Computed values

transition-state theory on HSE06-D3(BJ)//r²SCAN+rVV10 with a ωB97M-V cluster correction run on α-cristobalite SiO₂(101) slab terminated with F at an areal density of 4.9 nm⁻², etch step (*O)3SiF + H(g) → (*O)2SiHF + *O• (H• breaking the Si-O back bond, from the Si side), 1.63 nm² supercell (remark: r2SCAN+rVV10 missed its lab check on barriers; a lower path may exist; semilocal DFT tends to lower or remove radicals' barriers; the saddle may be that of another motion) finished: log10 of the rate of crossing the barrier in s⁻¹ (from the gas at 1 Torr, per free site, 25 °C) = -29.5, log10 of the rate of crossing the barrier in s⁻¹ (from the gas at 1 Torr, per free site, 250 °C) = -14.7, log10 of the rate of crossing the barrier in s⁻¹ (from the gas at 1 Torr, per free site, 600 °C) = -6.9
transition-state theory on rev-vdW-DF2//r²SCAN+rVV10 run on clean Si(001)-2×1, strained by −3.0% in its plane, reaction Ge2H6(g) → GeH3* + GeH3* (dissociative adsorption; the two halves go to facing atoms of two dimer rows) at whichever two nearby dimer atoms give the lowest path (bare Si and bare Si), 2.22 nm² cell (remark: r2SCAN+rVV10 missed its lab check on barriers; a state with two lone dangling bonds may have a lower, spin-polarized form) finished: log10 of the rate of crossing the barrier in s⁻¹ (from the gas at 1 Torr, per free site, 400 °C) = 1.1, log10 of the rate of crossing the barrier in s⁻¹ (from the gas at 1 Torr, per free site, 600 °C) = 1.3, log10 of the rate of crossing the barrier in s⁻¹ (from the gas at 1 Torr, per free site, 800 °C) = 1.5, log10 of the rate of crossing the barrier in s⁻¹ (from the gas at 1 Torr, per free site, 1000 °C) = 1.6, log10 of the rate constant of crossing the barrier in s⁻¹ (from the adsorbed state, 400 °C) = 7.5, log10 of the rate constant of crossing the barrier in s⁻¹ (from the adsorbed state, 600 °C) = 8.7
transition-state theory on r²SCAN+rVV10 run on clean Ge(111)-2×2 adatom surface, reaction SiH2Cl2(g) → SiH2Cl* + Cl* (dissociative adsorption; SiH2Cl goes to the Ge rest atom and Cl to the Ge adatom) at an adatom and the nearest rest atom (bare Ge and bare Ge), surface cell area 1.66 nm² (remark: this method missed its lab check on barriers) finished: log10 of the rate of crossing the barrier in s⁻¹ (from the gas at 1 Torr, per free site, 300 °C) = -0.3, log10 of the rate of crossing the barrier in s⁻¹ (from the gas at 1 Torr, per free site, 400 °C) = -0.1, log10 of the rate of crossing the barrier in s⁻¹ (from the gas at 1 Torr, per free site, 500 °C) = 0.1, log10 of the rate constant of crossing the barrier in s⁻¹ (from the adsorbed state, 300 °C) = 7.5, log10 of the rate constant of crossing the barrier in s⁻¹ (from the adsorbed state, 400 °C) = 8.1, log10 of the rate constant of crossing the barrier in s⁻¹ (from the adsorbed state, 500 °C) = 8.5
transition-state theory on rev-vdW-DF2//r²SCAN+rVV10 run on hydrogen-covered Si₀.₅Ge₀.₅ (001) surface with 2×1 periodicity, apart from the reaction site, with in-plane lattice constrained to silicon (ε = −2.0%), reaction Si2H6(g) → SiH3* + SiH3* (dissociative adsorption) at the two atoms of one dimer (bare Si and bare Si), surface cell area 2.36 nm² (remark: r2SCAN+rVV10 missed its lab check on barriers; a lower path may exist; one random arrangement of the alloy) finished: log10 of the rate of crossing the barrier in s⁻¹ (from the gas at 1 Torr, per free site, 400 °C) = -0.5, log10 of the rate of crossing the barrier in s⁻¹ (from the gas at 1 Torr, per free site, 600 °C) = 0.0, log10 of the rate of crossing the barrier in s⁻¹ (from the gas at 1 Torr, per free site, 800 °C) = 0.3, log10 of the rate of crossing the barrier in s⁻¹ (from the gas at 1 Torr, per free site, 1000 °C) = 0.6, log10 of the rate constant of crossing the barrier in s⁻¹ (from the adsorbed state, 400 °C) = 7.7, log10 of the rate constant of crossing the barrier in s⁻¹ (from the adsorbed state, 600 °C) = 8.7